Hf4TiN5 (I4/mmm), (110) surface, 8.9 Å film by r2SCAN meta-GGA (remark: doubtful: it includes the strain energy of another functional's geometry) => γ_surf 1.63 J/m^2